Calculated properties

[LAK] Ta4VW (P4mm) (remark: doubtful: it includes the strain energy of another functional's geometry): energy relative to the Pmmm ordering = 1.995 meV per atom
[SevenNet-0 (machine-learned potential)] NiPdIn2 (Pmmm), P4/mmm site ordering: energy relative to the Pmmm ordering = 14.07 meV per atom